Computed values

With DFT-r2SCAN, we obtain for Co2CrMo [P4/mmm] an average QTAIM charge of Mo of 0.30 e, an average QTAIM charge of Cr of 0.58 e and an average QTAIM charge of Co of -0.44 e. Calculations on AlNa2F5 [Cmcm] with DFT-r2SCAN yield an average QTAIM charge of Na of 0.91 e, an average QTAIM charge of Al of 2.64 e and an average QTAIM charge of F of -0.89 e. Calculations on C14H8O2 [P2_1/c] with r2SCAN+rVV10 yield an average QTAIM charge of C of 0.13 e, an average QTAIM charge of H of 0.07 e and an average QTAIM charge of O of -1.18 e. Calculations on Sn2HfCuS5 [Cmc2_1] with DFT-r2SCAN yield an average QTAIM charge of Cu of 0.54 e, an average QTAIM charge of Hf of 2.19 e, an average QTAIM charge of Sn of 1.18 e and an average QTAIM charge of S of -1.02 e. With DFT-r2SCAN, we obtain for Sc4Mg3Sn [R-3m] an average QTAIM charge of Sc of 1.04 e, an average QTAIM charge of Mg of -0.44 e and an average QTAIM charge of Sn of -2.84 e. Calculations on CrRbCl3 [P-1] with r2SCAN+U+rVV10 yield an average QTAIM charge of Rb of 0.88 e, an average QTAIM charge of Cr of 1.36 e and an average QTAIM charge of Cl of -0.75 e. With DFT-r2SCAN, we obtain for Fe5Mn2Ta [I4/mmm] an average QTAIM charge of Ta of 0.86 e, an average QTAIM charge of Mn of 0.17 e and an average QTAIM charge of Fe of -0.24 e. With DFT-r2SCAN, we obtain for MgAl2SnO6 [R3] an average QTAIM charge of Mg of 1.76 e, an average QTAIM charge of Al of 2.59 e, an average QTAIM charge of Sn of 2.55 e and an average QTAIM charge of O of -1.58 e. Calculations on CePd2Ga3 [P6/mmm] with DFT-r2SCAN yield an average QTAIM charge of Ce of 1.52 e, an average QTAIM charge of Pd of -0.76 e and an average QTAIM charge of Ga of 0.00 e. Calculations on Rh9NiMo2 [P-1] with DFT-r2SCAN yield an average QTAIM charge of Mo of 0.97 e, an average QTAIM charge of Ni of 0.04 e and an average QTAIM charge of Rh of -0.22 e. With DFT-r2SCAN, we obtain for GaAu3La2 [Pmm2] an average QTAIM charge of La of 1.62 e, an average QTAIM charge of Au of -1.02 e and an average QTAIM charge of Ga of -0.18 e. Calculations on Zn2Ba [C2/m] with DFT-r2SCAN yield an average QTAIM charge of Ba of 1.12 e and an average QTAIM charge of Zn of -0.56 e. With r2SCAN+U, we obtain for FeOF [P2_1/c] an average QTAIM charge of Fe of 1.97 e, an average QTAIM charge of O of -1.18 e and an average QTAIM charge of F of -0.79 e. With DFT-r2SCAN, we obtain for Pd8V2As [Immm] an average QTAIM charge of V of 1.27 e, an average QTAIM charge of Pd of -0.35 e and an average QTAIM charge of As of 0.24 e. With DFT-r2SCAN, we obtain for Ga8Rh3Y3 [Immm] an average QTAIM charge of Y of 1.69 e, an average QTAIM charge of Rh of -1.00 e and an average QTAIM charge of Ga of -0.26 e. Calculations on MoW14Ta [Cmmm] with DFT-r2SCAN yield an average QTAIM charge of Ta of 0.80 e, an average QTAIM charge of W of -0.07 e and an average QTAIM charge of Mo of 0.13 e. Calculations on UTlNaBr6 [P-31c] with r2SCAN+U yield an average QTAIM charge of Na of 0.88 e, an average QTAIM charge of Tl of 0.75 e, an average QTAIM charge of U of 2.27 e and an average QTAIM charge of Br of -0.65 e. With DFT-r2SCAN, we obtain for In2Ni4Y2La [C2/m] an average QTAIM charge of La of 1.38 e, an average QTAIM charge of Y of 1.55 e, an average QTAIM charge of Ni of -0.89 e and an average QTAIM charge of In of -0.46 e. With r2SCAN+U, we obtain for CoLaAsO6 [C2] an average QTAIM charge of La of 2.32 e, an average QTAIM charge of Co of 1.70 e, an average QTAIM charge of As of 2.88 e and an average QTAIM charge of O of -1.15 e. With r2SCAN+rVV10, we obtain for InNaCsI3 [P2_1/m] an average QTAIM charge of Cs of 0.83 e, an average QTAIM charge of Na of 0.86 e, an average QTAIM charge of In of 0.58 e and an average QTAIM charge of I of -0.76 e. Calculations on Ga3Cu5 [Cmcm] with DFT-r2SCAN yield an average QTAIM charge of Cu of -0.12 e and an average QTAIM charge of Ga of 0.21 e. Calculations on SrCa3Si4 [Pmm2] with DFT-r2SCAN yield an average QTAIM charge of Sr of 1.27 e, an average QTAIM charge of Ca of 1.34 e and an average QTAIM charge of Si of -1.32 e. Calculations on AlGaAuZr [Pmmm] with DFT-r2SCAN yield an average QTAIM charge of Zr of 1.37 e, an average QTAIM charge of Au of -1.61 e, an average QTAIM charge of Ga of -0.42 e and an average QTAIM charge of Al of 0.66 e. Calculations on YPd3Al2 [P63/mmc] with DFT-r2SCAN yield an average QTAIM charge of Y of 1.81 e, an average QTAIM charge of Pd of -1.69 e and an average QTAIM charge of Al of 1.63 e. With DFT-r2SCAN, we obtain for Sn2Rh3 [P-3m1] an average QTAIM charge of Rh of -0.52 e and an average QTAIM charge of Sn of 0.78 e. With DFT-r2SCAN, we obtain for AuCu I an average QTAIM charge of Cu of 0.36 e and an average QTAIM charge of Au of -0.36 e. Calculations on Ga4Au2Sr3 [C2/m] with DFT-r2SCAN yield an average QTAIM charge of Sr of 1.41 e, an average QTAIM charge of Au of -1.25 e and an average QTAIM charge of Ga of -0.43 e. With DFT-r2SCAN, we obtain for NbO2 [I41/amd] an average QTAIM charge of Nb of 2.47 e and an average QTAIM charge of O of -1.23 e. Calculations on Ni2LaSrGe4 [Amm2] with DFT-r2SCAN yield an average QTAIM charge of Sr of 1.36 e, an average QTAIM charge of La of 1.52 e, an average QTAIM charge of Ni of -0.44 e and an average QTAIM charge of Ge of -0.50 e. With DFT-r2SCAN, we obtain for La3Zn3Al8 [Immm] an average QTAIM charge of La of 1.25 e, an average QTAIM charge of Zn of -0.86 e and an average QTAIM charge of Al of -0.15 e. Calculations on VSr2S4 [P2_1/m] with r2SCAN+rVV10 yield an average QTAIM charge of Sr of 1.56 e, an average QTAIM charge of V of 1.53 e and an average QTAIM charge of S of -1.16 e. Calculations on SnNiSe4 [C2/m] with r2SCAN+rVV10 yield an average QTAIM charge of Ni of 0.54 e, an average QTAIM charge of Sn of 1.34 e and an average QTAIM charge of Se of -0.47 e.